When Nb_Hf in Y₂HfO₅ (C2/c) (sublattice concentration 1/4) is calculated with r²SCAN+D3(BJ), the ΔE_sub is 3.34 eV.
We ran DFT-r2SCAN on a (110) surface slab of calcium triphosphide (around 11 angstroms thick, outermost phosphorus swapped out for arsenic) and found that its density of states within about 0.2 eV of the Fermi energy is 0.413 states/eV per atom.
When the La₇Bi₃N₂(100) surface (Cmmm) (7.7 Å thin film) is calculated with DFT-r2SCAN, the density of states within about 0.2 eV of the Fermi energy is 0.901 states/eV per atom.
When Fe₇Co₂ (P3̄m1) is calculated with optPBE-vdW (remark: doubtful: it includes the strain energy of another functional's geometry), the E_form is -0.01 eV per atom.